transition-state theory on ωB97M-V//r2SCAN+rVV10 gives the reaction O-[C4H12NSi]* + HfCl4 → O-HfCl3* + [C4H12NSi]Cl at a full inhibitor layer of bis(dimethylamino)dimethylsilane (bound by SiMe2(NMe2)2 + H* → SiC4H12N* + C2H7N; 2.0 per nm²), less one molecule per cell, on β-Si₃N₄(0001) with mixed OH/NH termination (6.0 and 6.0 groups per nm², respectively) (supercell area 1.50 nm², p_gas = 10 Pa) (remark: not checked against measurements; the slab has a lower form; with estimated vibrations) a log10 of the net rate per site in s⁻¹ at 150 °C, ignoring competing reactions of -28.9, a log10 of the net rate per site in s⁻¹ at 250 °C, ignoring competing reactions of -20.8 and a log10 of the net rate per site in s⁻¹ at 350 °C, ignoring competing reactions of -15.6. ωB97M-V//r2SCAN+rVV10 predicts that the reaction Hf(HCOO)3* + Cl* → Hf vacancy + HfCl(HCOO)3(g) at a top Hf atom (originally bonded to 4 O and 3 Cl) on m-HfO₂(1̄11) chlorinated to 9.2 Cl per nm² (cell area 1.31 nm²) (remark: not checked against measurements; includes the strain of a crowded layer; may include a rearrangement of the surface) has an etch product desorption energy of 3.59 eV. DFT (r2SCAN) predicts that Mg substituting for Mo at the (112)[1-10] symmetric tilt grain boundary in C11b MoSi2 (4.89 solute atoms per nm²) has a nearest-neighbor Mg-Si distance (shortest) of 2.76 Å, a QTAIM (Bader) atomic charge of the Mg solute of 1.63 e and a grain boundary expansion relative to the clean boundary, measured along the boundary normal of 0.51 Å. ωB97X-D3(BJ) predicts that the transition state of the gas-phase reaction CH3CH2OH + SiF(OSiH3)3 → HF + Si(OSiH3)3(OCH2CH3) (singlet path; second reactant: a molecular model of a fluoride; surface modeled: silica) has an imaginary frequency magnitude of 397 cm^-1 and a Hirshfeld group charge Q of the atoms originating from the first reactant of 0.29 e. a collision-limit estimate on ωB97M(2)//PBE0-D3(BJ) predicts that the gas-phase reaction ZrF2(OH)2 → ZrF2(OH) + OH (remark: not checked against measurements) has a log10(k∞,max/s⁻¹) at 200 °C of -41.3, a log10(k∞,max/s⁻¹) at 300 °C of -31.1 and a log10(k∞,max/s⁻¹) at 400 °C of -24.0. r2SCAN+rVV10 predicts that a polar o-phase (Pca21) ZrO₂ (011) film with 4 layers of metal ions and vacuum on both sides (without surface passivation, polar axis along [001], surfaces designated by the film's polarization as cut) (remark: this method missed its lab check; the film left that phase as it relaxed, and what it became depends on the search) has a percentage change from bulk in the separation of cation layers 1 and 2 (labelled from the positively polarised face) of -39.8 %, a percentage change from bulk in the separation of cation layers 2 and 3 (labelled from the positively polarised face) of 47.4 % and a percentage change from bulk in the separation of cation layers 3 and 4 (labelled from the positively polarised face) of -39.9 %. rev-vdW-DF2 gives one Fe atom on free-standing pristine monolayer 1H-NbS2 (remark: not checked against measurements; assumes that the spin changes freely) an energy barrier for passing through the monolayer from the landing site of 2.32 eV. rev-vdW-DF2 predicts that Br in place of one Ti atom 4.2 Å below the Al-terminated γ-TiAl(110) surface (indices of the four-atom cell) has a vertical position of Br above the clean surface's outermost atoms of -4.15 Å, a distance of Br from the ideal lattice position of 0.00 Å, a d_min(Br–Ti) of 2.60 Å, a d_min(Br–Al) of 2.94 Å, a q_Bader(Br) of -0.97 e and a maximum atomic displacement d_max in the host of 0.21 Å. BEEF-vdW on rescaled rev-vdW-DF2 geometries predicts that N in place of one Si atom 5.4 Å below the Si-terminated C49-TiSi2(021) surface (axes a < c < b, N relaxes off the site) (remark: the same calculation in rev-vdW-DF2 missed its lab check on pure metals; the real surface would probably be partly covered by its own adatoms) has a substitution energy E_sub with NH₃ gas minus 3/2 H₂ as the N reservoir and solid Si as the Si reservoir of 2.54 eV. CCSD(T)//ωB97X-D3(BJ) predicts that the gas-phase ion-pair formation e⁻ + MoBr(CO)2 → MoBr(CO)⁻ + CO⁺ + e⁻ (remark: not checked against measurements; a ground state's spin is unsure) has a thermodynamic threshold (T = 0 K) of 13.66 eV. r2SCAN with a full core hole predicts that an O atom (neighbours Ga at 1.82 Å (which has 4 O), Ga at 1.91 Å (6 O), Zn at 2.00 Å (5 O)) in amorphous phase of In-Ga-Zn-O with 1:3:2 cation stoichiometry (non-defective cell, melt-quench realization 1, spectrum broadened by 1 eV, photon energies calibrated using the experimental ZnO peak) (remark: such values missed their lab check; a learned potential made the glass) has a photon energy at which the O K-edge absorption cross section first reaches 0.25 Mb of 532.28 eV, an O K-edge XAS centroid (528–548 eV) of 538.89 eV, an O K-edge XAS peak position (1st of 2 peaks) of 535.2 eV and a hν at the 2nd of 2 O K-edge absorption maxima of 542.0 eV. unimolecular rate theory on PBE0-D3(BJ) predicts that gaseous cyclo[C(CH3)CH2CH2CH2CH2CH] (partial pressure 10 Pa in 100 Pa of N₂) (remark: the same calculation in ωB97M-V missed its lab check on main-group rates; faster routes may be missing) has a log10(k_tot/s⁻¹) for one-step unimolecular decomposition at 100 °C of -22.0, a log10(k_tot/s⁻¹) for one-step unimolecular decomposition at 200 °C of -14.6, a log10(k_tot/s⁻¹) for one-step unimolecular decomposition at 300 °C of -9.8, a log10(k_tot/s⁻¹) for one-step unimolecular decomposition at 400 °C of -6.3 and a temperature for a total one-step unimolecular decomposition rate of 0.01 s⁻¹ of 580 °C. r2SCAN+rVV10 on rev-vdW-DF2 geometries predicts that an ordered monolayer of the carboxylic acid C13H26O2 (R-COOH → RCOO* + H*, R = dodecyl, H* on a surface anion) on bare α-Al₂O₃(0001) slab (Γ = 2.56 molecules nm⁻², 1/cell) (remark: not checked against measurements) has a monolayer formation energy per molecule from the uncoated substrate and the vapor (negative values favorable) of -3.13 eV. r2SCAN+rVV10 gives polar orthorhombic (Pca21) Hf₀.₅Zr₀.₅O₂ with Al on 6.25% of the cation sites and compensating vacancies on 1.56% of the O sites (lattice-matched to the polar phase's (001) plane under -3% biaxial strain, own minimum-energy orientation, cation disorder from a single Hf₁₅Zr₁₅Al₂O₆₃ SQS) (remark: not checked against measurements) a minimum pseudocubic lattice parameter of 4.868 Å, an intermediate edge length of the pseudocubic cell of 5.083 Å and a longest pseudocubic axis of 5.296 Å. PBEsol on r2SCAN geometries predicts that vacancy-assisted Cu migration in TaSi₂ (tantalum disilicide) in P6₂22 (on the Si sublattice, in a pair with one Si vacancy) (remark: not checked against measurements; activation energies built on it missed their lab check) has a migration energy for three-dimensional diffusion of 1.06 eV and a highest saddle-point energy for solute jumps, relative to the most stable solute–vacancy pair of 1.08 eV. CCSD(T)//ωB97X-D3(BJ) predicts that the splitting of a free SnF₂(NH₂)₂ molecule into neutral SnF(NH₂)₂ and F fragments (remark: not checked against measurements) has an energy required to break the bond at T = 0 K of 4.99 eV. ωB97M-V//ωB97X-D3(BJ) predicts that gaseous NbF5(CO) (name: carbonylpentafluoroniobium) (remark: not checked against measurements) has an adiabatic ionization potential with rearrangement of the cation of 11.85 eV, an EA (vertical) of 0.98 eV, an adiabatic electron affinity (EA_a) of 2.09 eV and a negative-ion vertical detachment energy of 2.99 eV. r2SCAN+rVV10//rev-vdW-DF2 predicts that the reaction 13/3 TiSi2(s) + Ti(CH3CH(CH3)O)4(g) → 2 SiO2(s) + 20/3 SiC(s) + 16/3 TiC(s) + 14 H2(g) (remark: this method missed its lab check, putting depositions too far uphill) has a reaction energy (electronic) of -7.43 eV, a thermodynamic driving force as ΔG of reaction at 200 °C, each gas at 1 bar of -16.75 eV, a thermodynamic driving force as ΔG of reaction at 300 °C, each gas at 1 bar of -18.05 eV and a thermodynamic driving force as ΔG of reaction at 400 °C, each gas at 1 bar of -19.36 eV. LAK + Boltzmann transport with a constant mean free path predicts that LaPt2Ge2 in P21/c (r2SCAN structure, axes b < c < a) (remark: not checked against measurements) has a transverse orbital magnetoresistance Δρ/ρ at Bλ = 100 T nm (averaged over three axes) of 4.2 %, a transverse orbital magnetoresistance Δρ/ρ at Bλ = 1000 T nm (averaged over three axes) of 93 %, a longitudinal orbital magnetoresistance Δρ/ρ at Bℓ = 100 T nm, averaged over three axes of 2.2 % and a longitudinal orbital magnetoresistance Δρ/ρ at Bℓ = 1000 T nm, averaged over three axes of 32 %. r2SCAN+rVV10 gives SiMe3(NMe2) adsorbed on Ge(100)-(2×1), with one OH and one H on each dimer, and every OH on the same side of the row (coverage 0.78 × 10¹⁴ cm⁻², molecular state) a net Bader charge of the adsorbate of 0.06 e and a ΔE_vac on adsorption of -0.44 eV. rev-vdW-DF2 predicts that the band of the Ga-N stretch of NH2 bonded to Ga (mixed with the torsion of NH2 bonded to Ga; motion of the slab's own bonds; 10 modes per cell) on NH₂/NH₃-terminated GaN(0001) (3:1 ratio, all surface Ga atoms capped) (simulation cell of 1.0 nm²) (remark: the slab has an unscreened polarization field) has an average bond length for the stretching mode of 1.934 Å. ωB97M-V//ωB97X-D3(BJ) predicts that the gas-phase protolysis AlF3 + H2O2 → Al(OOH)F2 + HF has an Eckart κ(T) for the highest transition state at T = 100 °C of 1, an Eckart κ(T) for the highest transition state at T = 200 °C of 1, an Eckart κ(T) for the highest transition state at T = 300 °C of 1 and an Eckart κ(T) for the highest transition state at T = 400 °C of 1. ωB97M-V//PBE0-D3(BJ) predicts that the gas-phase reaction [V(NH2)4]2 → 2 V(NH2)4 (remark: not checked against measurements; spin-contaminated; a ground state's spin is unsure) has a dissociation enthalpy (T = 298 K) of 73.7 kJ/mol, a ΔG (298 K, 1 bar) of 14 kJ/mol, a ΔG (500 K, 1 bar) of -29 kJ/mol and a ΔG (700 K, 1 bar) of -72 kJ/mol. LC-ωPBE-D3(BJ)/SMD//B3LYP-D4 gives the aqueous cleavage of the Si-H bond of Si(SiH3)(NH2)(OH)-H (a cluster model of silicon with nitrogen) by water (3 further explicit waters, in pure water, associative path) (remark: this method missed its lab check) a Gibbs energy change ΔG for forming the prereaction complex from the separated reactants at 25 °C of 17.5 kJ/mol, a Gibbs free energy of the first transition state (Si-O bond formation and 2 H transfers) relative to the separated reactants at 25 °C of 56.1 kJ/mol, a Gibbs free energy of the intermediate (adduct) relative to the separated reactants at 25 °C of -5.2 kJ/mol, a G_TS2 − ΣG(isolated reactants) at 25 °C (cleavage of the Si–H bond accompanied by 2 H transfers) of 77.3 kJ/mol and a ΔG(separated reactants → product complex) at 25 °C of -86.7 kJ/mol.